{"formula": "InGaZnO4 (R3m) with Zr on 4% of the In sites (4.9×10²⁰ cm⁻³)", "case": "crystal with Ga and Zn in separate layers, periodic array of neutral dopants, at the undoped r2SCAN lattice, no spin-orbit coupling", "xc": "r2SCAN", "remark": "not checked against measurements", "number of free electrons per dopant": 1}
{"formula": "polar o-HfO2 co-doped on the cation sublattice with Y (6.25%) and Nb (6.25%)", "case": "-2% biaxially strained (001) film, disorder represented by a single Hf28Y2Nb2O64 SQS, concerted polarization flip, polar and spacer layers exchanging roles", "xc": "r2SCAN+rVV10", "remark": "this method missed its lab check; real films switch at far lower fields", "intrinsic coercive field from the path's steepest slope (forward) [MV/cm]": 16.8, "intrinsic coercive field from the path's steepest slope (backward) [MV/cm]": 18.1}
{"formula": "polar o-Hf0.5Zr0.5O2 co-doped with cation-site Al (6.25%) and anion-site H (3.12%)", "case": "zero stress, single Hf15Zr15Al2O62H2 SQS, single domain, axis 1 ∥ long axis, axis 3 ∥ P (fluorite reference)", "xc": "r2SCAN", "remark": "not checked against measurements", "piezoelectric constant e33 [C/m²]": -1.42, "piezoelectric constant e31 [C/m²]": -1.84, "piezoelectric constant e32 [C/m²]": -1.49, "piezoelectric constant e15 [C/m²]": -0.33, "piezoelectric constant e24 [C/m²]": 0.76}
{"formula": "a-TiSi2O6", "case": "one triplet O2 molecule, lowest-energy site in one cell, centered 3.2 Å from the nearest atom of the pristine glass, shortest contact O–Ti 2.95 Å", "xc": "r2SCAN on r2SCAN+rVV10 geometries", "remark": "not checked against measurements; a learned potential made the glass; bonds of the glass change; the search can miss sites where the gas takes an electron or reacts", "solution energy (from the free gas, negative if bound) [eV]": -0.10}